{"formula": "Pt2GeSi", "sg": "P21/m", "xc": "SevenNet-0 (machine-learned potential)", "bulk modulus [GPa]": 119}
{"formula": "NbVAg2O6", "sg": "Fm-3m", "xc": "GGA-PBEsol", "bulk modulus [GPa]": 213}
{"formula": "Cu", "sg": "Fm-3m", "xc": "RPBE", "bulk modulus [GPa]": 123, "lab value": "bulk modulus 139 GPa (single crystal, from elastic constants)"}
{"formula": "Rh", "xc": "r²SCAN", "bulk modulus [GPa]": 282, "lab value": "bulk modulus 282 GPa (fcc)"}
{"formula": "Pb6Se5Te", "sg": "P3m1", "xc": "SevenNet-0 (machine-learned potential)", "bulk modulus [GPa]": 27}
{"formula": "rock-salt LaTe", "sg": "Fm-3m", "xc": "r²SCAN", "bulk modulus [GPa]": 59, "lab value": "bulk modulus 60.6 GPa"}
{"formula": "Co3IrSi4", "sg": "R3", "xc": "MACE-MPA-0 (machine-learned potential)", "bulk modulus [GPa]": 251}
{"formula": "Ta2CuAl", "sg": "Pmmm", "xc": "GGA-PBE", "bulk modulus [GPa]": 166}